Relaxed structures from a DFT study of Ni substituting for Ti at the coincidence interface of C54 TiSi2(001) with two sheets of graphene

They can include metastable forms and reference structures, such as a clean host or a free molecule. Learned potentials proposed many of the starting structures, and made any amorphous part.

A periodic cell (NiSi64Ti31), relaxed in r2SCAN+rVV10:
96
Lattice="9.5415 0 0 4.7707 8.214 8.507 4.7707 -8.214 8.507" pbc="T T T"
Ti 2.384 0.003 0.005
Ti 5.963 -2.052 2.128
Si 3.577 -0.723 2.126
Si 8.347 -0.723 2.126
Si 5.965 0.717 2.128
Si 10.729 0.716 2.126
Ti 3.576 2.051 2.126
Ti 8.347 2.051 2.125
Ti 7.158 -4.084 4.259
Si 4.763 -2.766 4.256
Si 9.538 -2.795 4.253
Si 7.149 -1.322 4.257
Si 11.922 -1.331 4.252
Ti 4.769 0.004 4.25
Ti 9.536 0.006 4.258
Si 7.151 1.341 4.259
Si 11.919 1.329 4.253
Si 4.774 2.78 4.254
Si 9.541 2.769 4.259
Ti 7.157 4.108 4.257
Si 8.35 -4.844 6.376
Si 13.112 -4.825 6.379
Si 5.956 -3.383 6.387
Si 10.725 -3.395 6.378
Ti 8.337 -2.064 6.374
Ti 13.108 -2.047 6.385
Si 5.955 -0.712 6.382
Si 10.726 -0.722 6.373
Si 8.337 0.718 6.38
Si 13.118 0.739 6.385
Ti 10.741 2.045 6.394
Ti 5.95 2.057 6.394
Si 8.355 3.389 6.379
Si 13.117 3.369 6.383
Si 5.967 4.83 6.375
Si 10.739 4.819 6.383
Ti 3.585 6.151 6.383
Ti 11.928 -8.207 8.504
Si 4.773 -6.875 8.5
Si 9.546 -6.885 8.506
Si 7.149 -5.435 8.507
Si 11.921 -5.443 8.5
Ti 9.54 -4.105 8.512
Ti 14.308 -4.108 8.503
Si 7.154 -2.776 8.508
Si 11.922 -2.784 8.502
Si 9.533 -1.341 8.504
Si 14.309 -1.311 8.505
Ti 7.127 0.024 8.52
Ti 11.929 -0.02 8.502
Si 9.543 1.339 8.504
Si 7.15 2.769 8.505
Ti 9.566 4.087 8.521
Ti 14.307 4.129 8.502
Si 7.16 5.447 8.503
Si 11.927 5.419 8.505
Si 4.772 6.89 8.503
Si 9.541 6.884 8.51
Si 14.277 1.329 8.556
Si 11.956 2.777 8.556
Si 10.736 -4.824 10.633
Si 15.5 -4.824 10.634
Si 8.347 -3.385 10.634
Si 13.118 -3.385 10.634
Ti 10.735 -2.058 10.631
Ti 15.501 -2.059 10.634
Si 13.12 -0.791 10.632
Si 8.347 -0.73 10.633
Si 10.695 0.678 10.605
Ti 8.347 2.053 10.632
Ni 13.115 2.052 10.633
Si 6.002 3.429 10.604
Si 8.348 4.837 10.635
Si 13.117 4.898 10.634
Ti 15.5 6.161 10.63
Si 6 0.677 10.663
Si 10.695 3.429 10.662
Ti 9.567 0.023 12.748
Si 11.958 1.33 12.713
Si 14.276 2.777 12.712
Ti 16.669 4.087 12.748
Ti 7.154 -4.105 12.757
Si 9.542 -2.775 12.757
Si 14.314 -2.783 12.763
Si 7.159 -1.34 12.763
Si 11.926 -1.309 12.761
Ti 14.307 -0.016 12.765
Si 16.693 1.34 12.762
Si 9.543 2.768 12.762
Ti 13.127 -2.048 14.881
Si 10.741 -0.711 14.884
Si 15.51 -0.724 14.893
Si 8.355 0.719 14.888
Si 13.116 0.737 14.884
Ti 15.493 2.044 14.87
Ti 10.742 2.06 14.872

A periodic cell (C48NiSi42Ti20), relaxed in r2SCAN+rVV10 with the first 33 atoms held:
111
Lattice="7.103 4.1253 0 -7.1453 4.1253 0 0.7723 -0.3913 22.6461" pbc="T T T"
C 6.3 3.184 16.144
C 0.373 1.12 16.191
C 2.747 1.121 16.25
C -0.817 1.809 16.179
C 1.558 1.809 16.234
C 3.932 1.809 16.219
C -0.826 3.184 16.191
C 1.55 3.184 16.238
C 3.924 3.184 16.204
C -2.015 3.872 16.206
C 0.36 3.873 16.208
C 2.735 3.872 16.236
C 5.109 3.873 16.162
C 7.485 3.872 16.178
C -2.023 5.246 16.186
C 0.351 5.247 16.192
C 5.1 5.247 16.18
C -0.837 5.934 16.155
C 1.536 5.935 16.239
C 3.912 5.934 16.238
C 1.527 7.309 16.238
C -3.199 3.184 16.254
C -4.39 3.873 16.267
C 2.726 5.246 16.253
Ti 2.7 6.632 19.547
Si 2.602 1.173 19.602
Ti 0.351 2.51 19.553
Ti 5.094 2.506 19.554
Si -1.908 3.836 19.601
Si 2.838 3.839 19.601
Si 7.571 3.85 19.591
Si 0.211 5.307 19.597
Si 4.976 5.291 19.595
Ti 0.772 0.837 1.162
Si -1.572 2.215 1.171
Si 3.176 2.217 1.161
Si -4.028 3.578 1.163
Si 0.723 3.582 1.168
Si 5.474 3.577 1.17
Ti -1.623 4.959 1.16
Ti 3.125 4.964 1.163
Si 0.775 6.349 1.165
Si -0.445 1.507 3.285
Ti -2.802 2.897 3.277
Ti 1.953 2.905 3.272
Si -5.151 4.298 3.275
Si -0.405 4.284 3.28
Si 4.347 4.3 3.272
Si -2.845 5.622 3.266
Si 1.903 5.641 3.268
Ti -0.449 7.026 3.29
Si 1.922 1.504 5.385
Ti -0.421 2.895 5.404
Ti 4.327 2.892 5.35
Si -2.785 4.296 5.39
Si 1.963 4.327 5.397
Si 6.705 4.286 5.428
Si -0.442 5.625 5.404
Si 4.286 5.617 5.416
Ti 1.911 7.027 5.376
Si 3.066 3.488 7.433
Si -3.943 2.344 7.479
Si 0.825 2.288 7.542
Si -1.615 3.572 7.502
Si -6.32 3.667 7.502
Si -1.652 6.269 7.46
Ti 5.504 4.949 7.59
Ti -3.993 4.969 7.568
Ti 0.765 5.022 7.599
Ni 4.435 3.191 9.244
Si 2.992 4.998 9.353
Si -0.359 6.951 9.393
Si -1.614 2.35 9.583
Si 0.635 3.507 9.628
Ti 0.749 0.937 9.689
Si -4.104 3.529 9.741
Ti -1.71 4.853 9.675
Si 3.039 1.75 10.074
C 0.394 1.017 12.928
C -0.808 3.079 12.944
C -0.817 4.455 12.922
C 6.307 4.454 12.89
C 0.371 5.144 12.937
C 5.117 5.142 12.944
C 0.362 6.518 12.944
C -0.829 7.205 12.919
C -1.994 2.392 12.977
C 0.384 2.394 12.961
C 1.568 3.081 13.047
C -5.564 4.453 13.044
C 1.559 4.455 13.014
C 3.934 4.455 13.026
C -2.008 5.144 12.991
C -2.015 6.52 12.989
C 1.546 7.204 13.03
C 2.757 2.393 13.116
C -3.182 3.079 13.071
C 3.943 3.082 13.064
C -3.191 4.454 13.102
C -4.38 5.142 13.139
C 2.745 5.143 13.052
C 2.735 6.516 13.071
Ti -3.225 4.569 21.649
Si 1.549 1.84 21.699
Si -0.856 3.172 21.699
Si 3.894 3.176 21.699
Ti 1.523 4.573 21.652
Ti 6.273 4.568 21.66
Si -0.845 5.966 21.698
Si 3.907 5.964 21.693
Si 1.494 7.303 21.692

A periodic cell (C48NiSi42Ti20), relaxed in r2SCAN+rVV10 with the first 33 atoms held:
111
Lattice="7.103 4.1253 0 -7.1453 4.1253 0 0.7723 -0.3913 22.6461" pbc="T T T"
C 6.3 3.184 16.144
C 0.373 1.12 16.191
C 2.747 1.121 16.25
C -0.817 1.809 16.179
C 1.558 1.809 16.234
C 3.932 1.809 16.219
C -0.826 3.184 16.191
C 1.55 3.184 16.238
C 3.924 3.184 16.204
C -2.015 3.872 16.206
C 0.36 3.873 16.208
C 2.735 3.872 16.236
C 5.109 3.873 16.162
C 7.485 3.872 16.178
C -2.023 5.246 16.186
C 0.351 5.247 16.192
C 5.1 5.247 16.18
C -0.837 5.934 16.155
C 1.536 5.935 16.239
C 3.912 5.934 16.238
C 1.527 7.309 16.238
C -3.199 3.184 16.254
C -4.39 3.873 16.267
C 2.726 5.246 16.253
Ti 2.7 6.632 19.547
Si 2.602 1.173 19.602
Ti 0.351 2.51 19.553
Ti 5.094 2.506 19.554
Si -1.908 3.836 19.601
Si 2.838 3.839 19.601
Si 7.571 3.85 19.591
Si 0.211 5.307 19.597
Si 4.976 5.291 19.595
Ti 0.772 0.831 1.171
Si -1.573 2.212 1.183
Si 3.174 2.212 1.185
Si -4.027 3.574 1.179
Si 0.715 3.576 1.183
Si 5.474 3.572 1.189
Ti -1.625 4.958 1.182
Ti 3.126 4.955 1.184
Si 0.781 6.341 1.182
Si -0.447 1.498 3.292
Ti -2.799 2.886 3.296
Ti 1.945 2.906 3.301
Si -5.151 4.285 3.285
Si -0.4 4.297 3.305
Si 4.347 4.281 3.312
Si -2.847 5.624 3.307
Si 1.895 5.621 3.303
Ti -0.447 7.01 3.313
Si 1.91 1.504 5.385
Ti -0.45 2.889 5.404
Ti 4.329 2.892 5.436
Si -2.74 4.274 5.406
Si 6.687 4.289 5.434
Si 4.266 5.605 5.441
Ti 1.943 7.017 5.411
Si 1.946 4.311 5.465
Si -0.444 5.623 5.484
Si 0.769 2.276 7.481
Si -3.904 2.395 7.55
Si 3.071 3.451 7.537
Ti -3.979 4.99 7.49
Si 0.791 7.774 7.459
Si -1.619 3.488 7.612
Ti 5.476 4.894 7.635
Si -1.673 6.258 7.557
Ti 0.759 4.981 7.708
Ni 0.836 0.907 9.285
Si 3.086 4.998 9.376
Si -0.273 6.992 9.377
Si 3.125 2.183 9.716
Si 0.769 3.334 9.665
Si -4.2 3.804 9.736
Ti -1.729 4.868 9.73
Si -1.425 2.199 9.8
Ti 5.042 4.005 10.723
C 5.111 2.5 12.695
C 6.305 3.192 12.749
C -2.029 5.241 12.746
C 3.917 3.188 12.821
C -0.834 4.558 12.801
C 0.355 5.254 12.836
C 0.353 6.626 12.838
C -3.207 4.563 12.945
C 1.538 4.567 12.94
C 3.91 4.566 12.878
C 6.296 4.566 12.851
C 5.1 5.258 12.886
C 1.561 0.44 13.041
C 0.377 1.129 12.989
C 2.747 1.128 13.017
C -2.012 2.509 12.983
C 0.364 2.501 13.007
C 2.734 2.498 12.958
C -3.198 3.193 13.033
C -0.827 3.191 12.951
C 1.548 3.189 12.988
C 2.719 5.258 12.97
C 2.715 6.627 13.037
C 1.526 7.313 12.993
Si 1.552 1.84 21.707
Si -0.859 3.17 21.708
Si 3.888 3.17 21.709
Ti -3.228 4.566 21.663
Ti 1.522 4.568 21.658
Ti 6.272 4.564 21.671
Si -0.843 5.963 21.709
Si 3.907 5.957 21.701
Si 1.49 7.296 21.699

A periodic cell (C48NiSi42Ti20), relaxed in r2SCAN+rVV10 with the first 33 atoms held:
111
Lattice="7.103 4.1253 0 -7.1453 4.1253 0 0.7723 -0.3913 22.6461" pbc="T T T"
C 6.3 3.184 16.144
C 0.373 1.12 16.191
C 2.747 1.121 16.25
C -0.817 1.809 16.179
C 1.558 1.809 16.234
C 3.932 1.809 16.219
C -0.826 3.184 16.191
C 1.55 3.184 16.238
C 3.924 3.184 16.204
C -2.015 3.872 16.206
C 0.36 3.873 16.208
C 2.735 3.872 16.236
C 5.109 3.873 16.162
C 7.485 3.872 16.178
C -2.023 5.246 16.186
C 0.351 5.247 16.192
C 5.1 5.247 16.18
C -0.837 5.934 16.155
C 1.536 5.935 16.239
C 3.912 5.934 16.238
C 1.527 7.309 16.238
C -3.199 3.184 16.254
C -4.39 3.873 16.267
C 2.726 5.246 16.253
Ti 2.7 6.632 19.547
Si 2.602 1.173 19.602
Ti 0.351 2.51 19.553
Ti 5.094 2.506 19.554
Si -1.908 3.836 19.601
Si 2.838 3.839 19.601
Si 7.571 3.85 19.591
Si 0.211 5.307 19.597
Si 4.976 5.291 19.595
Ti 0.771 0.837 1.193
Si -1.572 2.219 1.202
Si 3.183 2.219 1.191
Si -4.031 3.57 1.189
Si 0.715 3.578 1.197
Si 5.476 3.574 1.202
Ti -1.624 4.958 1.196
Ti 3.125 4.961 1.194
Si 0.774 6.348 1.195
Si -0.45 1.505 3.324
Ti -2.807 2.897 3.328
Ti 1.956 2.906 3.314
Si -5.134 4.297 3.314
Si -0.401 4.294 3.328
Si 4.348 4.293 3.311
Si -2.858 5.608 3.324
Si 1.896 5.638 3.309
Ti -0.447 7.017 3.346
Si 1.871 1.509 5.417
Ti 4.357 2.895 5.42
Si 1.939 4.31 5.438
Ti -0.449 2.895 5.459
Si -2.746 4.297 5.482
Si 6.718 4.292 5.476
Si -0.467 5.611 5.498
Si 4.285 5.625 5.463
Ti 1.928 7.024 5.45
Ni -4.048 5.139 7.332
Si 3.061 3.438 7.44
Si -6.274 3.737 7.53
Si -3.92 2.288 7.581
Si 0.686 2.253 7.573
Ti 5.476 4.895 7.633
Si -1.661 6.259 7.563
Si -1.567 3.468 7.653
Ti 0.782 4.988 7.677
Si 3.052 4.788 9.348
Si -0.23 6.928 9.367
Si -4.023 3.862 9.474
Si 3.231 2.11 9.619
Si 0.686 3.438 9.657
Ti -1.669 4.872 9.744
Ti 0.841 0.953 9.768
Si -1.489 2.243 9.795
Ti 5.07 3.925 10.689
C -1.938 5.128 12.649
C -1.946 6.513 12.604
C 0.469 1.022 12.73
C -0.745 4.447 12.741
C 6.378 4.453 12.664
C -0.754 7.2 12.653
C 4.004 3.08 12.752
C -3.12 4.449 12.816
C -5.492 4.452 12.81
C 0.442 5.141 12.822
C 5.184 5.143 12.802
C 0.438 6.51 12.77
C -1.925 2.396 12.886
C 0.454 2.389 12.859
C 2.821 2.387 12.862
C -3.112 3.081 12.94
C -0.74 3.077 12.854
C 1.637 3.076 12.938
C 3.999 4.453 12.875
C -4.31 5.143 12.852
C 1.615 7.199 12.872
C 1.625 4.454 12.962
C 2.807 5.144 12.997
C 2.802 6.517 12.99
Si 1.557 1.843 21.715
Si -0.862 3.171 21.716
Si 3.887 3.173 21.716
Ti -3.226 4.568 21.667
Ti 1.522 4.571 21.669
Ti 6.275 4.569 21.68
Si -0.843 5.964 21.715
Si 3.91 5.96 21.707
Si 1.491 7.304 21.707

A periodic cell (C48NiSi42Ti20), relaxed in r2SCAN+rVV10 with the first 33 atoms held:
111
Lattice="7.103 4.1253 0 -7.1453 4.1253 0 0.7723 -0.3913 22.6461" pbc="T T T"
C 6.3 3.184 16.144
C 0.373 1.12 16.191
C 2.747 1.121 16.25
C -0.817 1.809 16.179
C 1.558 1.809 16.234
C 3.932 1.809 16.219
C -0.826 3.184 16.191
C 1.55 3.184 16.238
C 3.924 3.184 16.204
C -2.015 3.872 16.206
C 0.36 3.873 16.208
C 2.735 3.872 16.236
C 5.109 3.873 16.162
C 7.485 3.872 16.178
C -2.023 5.246 16.186
C 0.351 5.247 16.192
C 5.1 5.247 16.18
C -0.837 5.934 16.155
C 1.536 5.935 16.239
C 3.912 5.934 16.238
C 1.527 7.309 16.238
C -3.199 3.184 16.254
C -4.39 3.873 16.267
C 2.726 5.246 16.253
Ti 2.7 6.632 19.547
Si 2.602 1.173 19.602
Ti 0.351 2.51 19.553
Ti 5.094 2.506 19.554
Si -1.908 3.836 19.601
Si 2.838 3.839 19.601
Si 7.571 3.85 19.591
Si 0.211 5.307 19.597
Si 4.976 5.291 19.595
Ti 0.775 0.837 1.162
Si -1.569 2.215 1.171
Si 3.179 2.217 1.161
Si -4.025 3.579 1.162
Si 0.726 3.582 1.168
Si 5.477 3.578 1.171
Ti -1.619 4.959 1.16
Ti 3.128 4.964 1.163
Si 0.778 6.349 1.165
Si -0.442 1.508 3.284
Ti -2.799 2.897 3.276
Ti 1.957 2.905 3.272
Si -5.147 4.298 3.275
Si -0.401 4.284 3.281
Si 4.351 4.3 3.272
Si -2.842 5.623 3.265
Si 1.906 5.641 3.268
Ti -0.445 7.025 3.289
Si 1.928 1.505 5.386
Ti -0.416 2.895 5.404
Ti 4.332 2.892 5.351
Si -2.78 4.296 5.389
Si 1.968 4.327 5.399
Si 6.71 4.286 5.426
Si -0.435 5.625 5.405
Si 4.291 5.617 5.416
Ti 1.919 7.027 5.375
Si 3.076 3.492 7.437
Si -3.935 2.344 7.48
Si 0.832 2.289 7.539
Si -1.609 3.573 7.5
Si -6.312 3.669 7.496
Si -1.647 6.271 7.458
Ti 5.511 4.95 7.589
Ti -3.986 4.97 7.568
Ti 0.771 5.02 7.606
Ni 4.45 3.197 9.247
Si 3.004 5.001 9.356
Si -0.348 6.952 9.381
Si -1.602 2.351 9.58
Si 0.643 3.499 9.636
Ti 0.771 0.932 9.684
Si -4.1 3.536 9.744
Ti -1.697 4.851 9.672
Si 3.057 1.756 10.075
C 5.09 3.933 12.936
C 7.471 3.935 12.935
C -0.848 4.621 12.919
C 6.277 4.622 12.91
C -0.857 5.998 12.897
C 1.52 5.997 12.938
C 0.332 6.684 12.892
C -0.834 1.871 12.959
C -2.025 2.558 12.984
C 0.352 2.559 13.023
C 5.099 2.559 12.983
C -2.035 3.934 13.013
C 0.344 3.932 12.957
C 2.718 3.933 13.035
C 1.529 4.621 12.964
C 3.902 4.621 12.979
C 3.893 5.996 12.992
C 2.704 6.686 13.02
C 1.549 0.496 13.08
C 1.539 1.872 13.119
C 3.918 1.873 13.124
C 2.727 2.562 13.133
C -4.407 3.932 13.119
C -3.221 4.622 13.13
Ti -3.224 4.569 21.649
Si 1.55 1.84 21.699
Si -0.856 3.172 21.699
Si 3.895 3.176 21.699
Ti 1.524 4.573 21.652
Ti 6.274 4.569 21.66
Si -0.844 5.966 21.698
Si 3.907 5.964 21.693
Si 1.494 7.303 21.692

A slab (C48NiSi42Ti20), relaxed in r2SCAN+rVV10 with the first 33 atoms held:
111
Lattice="7.103 4.1253 0 -7.1453 4.1253 0 0 0 32.85" pbc="T T F"
C 0.373 1.12 9.804
C -0.817 1.809 9.791
C 1.558 1.809 9.846
C -0.826 3.184 9.804
C 1.55 3.184 9.85
C 3.924 3.184 9.816
C -2.015 3.872 9.819
C 0.36 3.873 9.82
C 2.735 3.872 9.849
C 5.109 3.873 9.774
C -2.023 5.246 9.799
C 0.351 5.247 9.805
C 5.1 5.247 9.793
C -3.213 5.934 9.832
C -0.837 5.934 9.768
C -0.845 7.309 9.757
C 0.34 7.997 9.791
C -3.199 3.184 9.867
C -4.39 3.873 9.879
C -4.398 5.246 9.863
C 2.726 5.246 9.866
C 1.536 5.935 9.852
C 3.912 5.934 9.851
C 1.527 7.309 9.851
Ti 0.351 2.51 13.166
Si -1.908 3.836 13.214
Si 2.838 3.839 13.213
Si -4.543 5.298 13.215
Si 0.211 5.307 13.21
Si 4.976 5.291 13.208
Ti -2.051 6.631 13.166
Ti 2.7 6.632 13.16
Si 0.426 7.975 13.204
C 0.36 1.123 6.486
C -2.023 2.497 6.491
C 0.352 2.497 6.49
C 2.726 2.497 6.503
C -3.213 3.186 6.506
C -0.838 3.186 6.485
C 1.537 3.185 6.501
C 3.911 3.185 6.491
C -5.596 4.56 6.5
C -3.221 4.56 6.503
C -0.846 4.56 6.481
C 1.528 4.56 6.5
C 3.903 4.56 6.494
C 6.278 4.56 6.473
C -4.411 5.248 6.507
C -2.036 5.248 6.485
C 0.339 5.248 6.485
C 2.713 5.248 6.506
C 5.088 5.248 6.483
C -2.044 6.622 6.477
C 0.331 6.622 6.482
C 2.705 6.622 6.51
C -0.859 7.311 6.47
C 1.516 7.311 6.5
Si 1.551 1.839 15.322
Si -0.861 3.168 15.322
Si 3.89 3.172 15.322
Ti -3.227 4.566 15.274
Ti 1.522 4.57 15.278
Ti 6.272 4.567 15.286
Si -0.844 5.965 15.321
Si 3.909 5.964 15.316
Si 1.49 7.3 15.315
Si -3.258 3.182 17.444
Si 1.495 3.185 17.45
Ti -5.602 4.569 17.442
Ti -0.85 4.565 17.439
Ti 3.897 4.57 17.439
Si -3.195 5.95 17.442
Si 1.547 5.957 17.446
Si -0.8 1.825 17.455
Si -0.9 7.306 17.451
Si 0.326 1.11 19.575
Ti -2.032 2.503 19.572
Ti 2.726 2.507 19.565
Si -4.378 3.906 19.565
Si 0.366 3.889 19.569
Si 5.119 3.908 19.557
Si -2.076 5.222 19.553
Si 2.674 5.243 19.553
Ti 0.322 6.63 19.58
Ti -2.046 6.622 21.639
Ti 0.353 2.5 21.704
Si -2.02 3.907 21.703
Si 2.733 3.932 21.694
Si -4.447 5.229 21.699
Si 0.326 5.227 21.7
Si 5.058 5.22 21.719
Ti 2.684 6.629 21.67
Si 0.337 8.017 21.729
Si 3.838 3.087 23.727
Si -3.181 1.946 23.79
Si -0.847 3.161 23.808
Si -5.541 3.263 23.806
Si -0.893 5.872 23.759
Si 1.593 1.897 23.856
Ti 6.277 4.541 23.906
Ti -3.223 4.574 23.925
Ti 1.528 4.623 23.907
Ni -1.981 6.867 25.551
Si 3.772 4.589 25.656
Si 0.384 6.578 25.692
Si -0.814 1.945 25.905
Si 1.418 3.113 25.967
Ti -0.931 4.45 25.969
Ti -5.593 4.663 25.991
Si -3.307 3.096 26.104
Si -3.298 5.422 26.56

A slab (C48NiSi42Ti20), relaxed in r2SCAN+rVV10 with the first 33 atoms held:
111
Lattice="7.103 4.1253 0 -7.1453 4.1253 0 0 0 32.85" pbc="T T F"
C 0.373 1.12 9.804
C -0.817 1.809 9.791
C 1.558 1.809 9.846
C -0.826 3.184 9.804
C 1.55 3.184 9.85
C 3.924 3.184 9.816
C -2.015 3.872 9.819
C 0.36 3.873 9.82
C 2.735 3.872 9.849
C 5.109 3.873 9.774
C -2.023 5.246 9.799
C 0.351 5.247 9.805
C 5.1 5.247 9.793
C -3.213 5.934 9.832
C -0.837 5.934 9.768
C -0.845 7.309 9.757
C 0.34 7.997 9.791
C -3.199 3.184 9.867
C -4.39 3.873 9.879
C -4.398 5.246 9.863
C 2.726 5.246 9.866
C 1.536 5.935 9.852
C 3.912 5.934 9.851
C 1.527 7.309 9.851
Ti 0.351 2.51 13.166
Si -1.908 3.836 13.214
Si 2.838 3.839 13.213
Si -4.543 5.298 13.215
Si 0.211 5.307 13.21
Si 4.976 5.291 13.208
Ti -2.051 6.631 13.166
Ti 2.7 6.632 13.16
Si 0.426 7.975 13.204
C 0.323 1.121 6.484
C -2.06 2.495 6.489
C 0.315 2.495 6.488
C 2.69 2.495 6.501
C -3.249 3.183 6.504
C -0.875 3.183 6.484
C 1.5 3.183 6.499
C 3.875 3.183 6.49
C -5.633 4.557 6.498
C -3.258 4.557 6.501
C -0.883 4.557 6.48
C 1.492 4.557 6.498
C 3.866 4.557 6.492
C 6.241 4.557 6.472
C -4.447 5.246 6.505
C -2.073 5.246 6.483
C 0.302 5.246 6.484
C 2.677 5.246 6.504
C 5.052 5.246 6.481
C -2.081 6.62 6.476
C 0.294 6.62 6.48
C 2.669 6.62 6.508
C -0.896 7.308 6.469
C 1.479 7.308 6.498
Si 1.553 1.844 15.321
Si -0.858 3.172 15.323
Si 3.892 3.174 15.323
Ti -3.226 4.569 15.277
Ti 1.523 4.571 15.277
Ti 6.275 4.567 15.285
Si -0.841 5.966 15.325
Si 3.908 5.961 15.315
Si 1.49 7.296 15.315
Si -0.797 1.825 17.445
Si -3.249 3.183 17.436
Ti -5.601 4.57 17.431
Ti -0.85 4.569 17.445
Ti 3.901 4.566 17.444
Si -3.202 5.952 17.447
Si 1.491 3.189 17.451
Si 1.554 5.955 17.451
Si -0.897 7.306 17.454
Si -4.38 3.89 19.53
Si 0.324 1.112 19.557
Ti -2.025 2.499 19.556
Ti 2.723 2.513 19.569
Si 0.373 3.912 19.579
Si 5.129 3.898 19.575
Si 2.672 5.219 19.562
Si -2.069 5.251 19.562
Ti 0.325 6.633 19.59
Si -4.432 5.192 21.642
Ti 2.702 6.623 21.639
Ti 0.36 2.496 21.679
Si -6.791 3.923 21.737
Si -1.993 3.908 21.657
Si 5.043 5.201 21.706
Ti -2.061 6.629 21.706
Si 2.758 3.923 21.766
Si 0.305 5.248 21.756
Si 1.731 1.88 23.741
Si -3.157 1.977 23.738
Si 1.542 7.307 23.724
Si -0.876 3.158 23.768
Ti -3.174 4.591 23.816
Si -0.92 5.978 23.902
Ti -0.819 0.489 23.991
Si 3.899 3.116 23.959
Ti 1.46 4.552 23.958
Ni -5.433 4.522 25.536
Si 3.396 4.829 25.696
Si 0.596 6.451 25.74
Si 0.752 2.537 25.794
Si -3.418 3.193 26.011
Ti -1.049 4.342 25.965
Ti 5.338 3.272 26.245
Si -3.476 5.529 26.383
Si -1.394 1.663 26.531

A slab (C48Si42Ti21), relaxed in r2SCAN+rVV10 with the first 33 atoms held:
111
Lattice="7.103 4.1253 0 -7.1453 4.1253 0 0 0 32.85" pbc="T T F"
C 0.373 1.12 9.804
C -0.817 1.809 9.791
C 1.558 1.809 9.846
C -0.826 3.184 9.804
C 1.55 3.184 9.85
C 3.924 3.184 9.816
C -2.015 3.872 9.819
C 0.36 3.873 9.82
C 2.735 3.872 9.849
C 5.109 3.873 9.774
C -2.023 5.246 9.799
C 0.351 5.247 9.805
C 5.1 5.247 9.793
C -3.213 5.934 9.832
C -0.837 5.934 9.768
C -0.845 7.309 9.757
C 0.34 7.997 9.791
C -3.199 3.184 9.867
C -4.39 3.873 9.879
C -4.398 5.246 9.863
C 2.726 5.246 9.866
C 1.536 5.935 9.852
C 3.912 5.934 9.851
C 1.527 7.309 9.851
Ti 0.351 2.51 13.166
Si -1.908 3.836 13.214
Si 2.838 3.839 13.213
Si -4.543 5.298 13.215
Si 0.211 5.307 13.21
Si 4.976 5.291 13.208
Ti -2.051 6.631 13.166
Ti 2.7 6.632 13.16
Si 0.426 7.975 13.204
C -0.793 1.765 6.484
C 1.582 1.765 6.503
C -1.983 2.453 6.492
C 0.392 2.453 6.493
C 2.767 2.453 6.505
C -4.366 3.827 6.512
C -1.991 3.827 6.493
C 0.384 3.827 6.492
C 2.759 3.827 6.503
C 5.133 3.827 6.478
C -5.555 4.516 6.503
C -3.18 4.516 6.504
C -0.806 4.516 6.484
C 1.569 4.516 6.502
C 3.944 4.516 6.495
C 6.318 4.516 6.476
C -3.189 5.89 6.497
C -0.814 5.89 6.477
C 1.561 5.89 6.502
C 3.936 5.89 6.502
C -2.004 6.578 6.48
C 0.371 6.578 6.485
C 2.746 6.578 6.511
C 0.363 7.952 6.485
Si 1.555 1.844 15.323
Si -0.859 3.172 15.323
Si 3.89 3.173 15.323
Ti -3.225 4.57 15.273
Ti 1.524 4.571 15.278
Ti 6.274 4.568 15.286
Si -0.841 5.966 15.324
Si 3.909 5.964 15.315
Si 1.49 7.3 15.316
Si -0.799 1.823 17.447
Si -3.258 3.186 17.436
Ti -5.601 4.572 17.44
Ti -0.85 4.567 17.448
Ti 3.899 4.569 17.441
Si -3.197 5.951 17.446
Si 1.553 5.956 17.449
Si 1.493 3.19 17.454
Si -0.897 7.309 17.453
Si 0.328 1.119 19.568
Ti -2.03 2.512 19.553
Ti 2.726 2.511 19.57
Si -4.377 3.903 19.551
Si 0.371 3.902 19.586
Si 5.124 3.901 19.561
Si -2.076 5.236 19.569
Si 2.673 5.228 19.561
Ti 0.326 6.625 19.582
Ti 0.344 2.499 21.706
Si -1.989 3.907 21.694
Si 2.763 3.918 21.734
Si -4.437 5.219 21.682
Si 0.296 5.235 21.748
Si 5.028 5.23 21.673
Ti -2.041 6.632 21.683
Ti 2.685 6.63 21.655
Si 0.338 8.024 21.698
Si -3.15 1.993 23.733
Si 1.637 1.877 23.813
Si -5.531 3.259 23.783
Ti 6.258 4.592 23.822
Si -0.859 3.128 23.86
Si 3.933 3.097 23.885
Ti -3.192 4.611 23.867
Ti 1.532 4.58 23.917
Si -0.884 5.995 23.898
Si 3.598 4.748 25.64
Si 0.803 6.302 25.77
Si 1.262 2.996 25.901
Ti -0.964 4.431 25.971
Ti -5.652 4.606 25.965
Si -0.894 1.764 26.126
Si -3.375 3.246 26.078
Ti 5.647 3.288 26.135
Si -3.331 5.637 26.358
